Computed values

Crystal & Symmetry & Case & Functional & Remark & Result \\
\hline
TiMoN2 & P-6, hexagonal & +1.5% equibiaxial strain in (0001) & WC & - & mean density of states in a window of roughly ±0.4 eV centred on EF 0.186 states/eV per atom \\
Ru4Pt2NiAl7 & P4mm, tetragonal & +2.4% strain applied along the [110] axis & LDA & - & mean density of states in a window of roughly ±0.4 eV centred on EF 0.452 states/eV per atom \\
HfTiTaN3 & P-3m1, trigonal & -0.75% equibiaxial strain in (0001) & LDA & - & mean density of states in a window of roughly ±0.4 eV centred on EF 0.369 states/eV per atom; mean in-plane stress (negative in compression) -3.985 GPa \\
IrRh2Co9 & P-62m, hexagonal & +2.25% equibiaxial strain in (0001) & PBE & doubtful: the average over energy may be far from the value at the Fermi level itself, and can even change the other way & mean density of states in a window of roughly ±0.4 eV centred on EF 1.172 states/eV per atom \\
MnPdOSe & Cm & - & LDA & - & mean density of states in a window of roughly ±0.4 eV centred on EF 0.651 states/eV per atom; maximum site-projected spin moment 2.617 μ_B \\
pyrite-type platinum dibismuthide & Pa-3, cubic & - & PBE & - & mean density of states in a window of roughly ±0.4 eV centred on EF 0.406 states/eV per atom; energy relative to the P31m phase -11.09 meV atom⁻¹ \\
nickel digermanide (NiGe2) & Cmce, orthorhombic & -2% equibiaxial strain in (001) & PBEsol & - & mean density of states in a window of roughly ±0.4 eV centred on EF 0.355 states/eV per atom; mean in-plane stress (negative in compression) -4.983 GPa \\
RuCuAl12 & Amm2 & at 2.5 GPa & PBEsol & - & mean density of states in a window of roughly ±0.4 eV centred on EF 0.408 states/eV per atom \\
Ta2NbC3 & C2/c, monoclinic & - & PBE & - & mean density of states in a window of roughly ±0.4 eV centred on EF 0.338 states/eV per atom; ΔE relative to the Immm configuration 0.403 meV atom⁻¹ \\
TaCo3 & R-3m, rhombohedral & - & PBE & - & mean density of states in a window of roughly ±0.4 eV centred on EF 1.035 states/eV per atom \\
Ru2IrPdSi8 & R3m, rhombohedral & pressurized to 6 GPa & PBEsol & - & mean density of states in a window of roughly ±0.4 eV centred on EF 0.358 states/eV per atom \\
AuCuSn2 & P3m1, trigonal & (0001) plane strained biaxially by -3.6%, remaining dimensions unchanged & PBEsol & - & mean density of states in a window of roughly ±0.4 eV centred on EF 0.310 states/eV per atom; strain energy Es 40.37 meV atom⁻¹; mean in-plane stress (negative in compression) -9.270 GPa \\